| formula | symmetry | experiment | theory | E_f [eV per atom] |
|---|---|---|---|---|
| orthorhombic AgBiSCl₂ | Cmcm, No. 63 | - | vdW-DF3-opt2 | -0.74 |
| tetragonal Cs₂GeI₄ | I4/mmm, No. 139 | - | optB86b-vdW | -1.08 |
| tetragonal NaLuF₄ (sodium lutetium fluoride) | P4/mmm, No. 123 | - | DFT-r2SCAN | -3.94 |
| SrPd2As2 | I4/mmm | - | DFT-r2SCAN | -0.84 |
| tetragonal Hf₄RuHg | P4/mmm, No. 123 | - | r2SCAN+rVV10 | -0.37 |
| rhombohedral La₂RuI₂ | R-3m, No. 166 | - | optB86b-vdW | -0.88 |
| cubic ThUAl₄ | F-43m, No. 216 | - | DFT-PBE | -0.24 |
| orthorhombic CuFe₂S₆ | P2₁2₁2, No. 18 | - | r2SCAN+rVV10 | -0.42 |
| tetragonal Bi₂O₂Te (bismuth oxytelluride) | I4/mmm, No. 139 | - | r2SCAN+rVV10 | -1.02 |
| orthorhombic RbSnTeCl | Pmn2₁, No. 31 | - | DFT-r2SCAN | -1.21 |
| orthorhombic Y₂Ir₂Cd | Immm, No. 71 | - | DFT-r2SCAN | -0.76 |
| rhombohedral ordered TlGa₀.₅Al₀.₅O₂ | R3, No. 146 | - | DFT-HSE06 | -1.79 |
| monazite-type bismuth(III) phosphate | - | formation enthalpy -2.026 eV/atom (monoclinic) | r2SCAN+rVV10 | -2.15 |
| orthorhombic BaAl₂ | Imma, No. 74 | - | DFT-PBE | -0.25 |
| orthorhombic TlGaF₆ | Pmmm, No. 47 | - | optB86b-vdW | -2.21 |
| cubic HfNi₆Sb | Fm-3m, No. 225 | - | DFT-r2SCAN | -0.24 |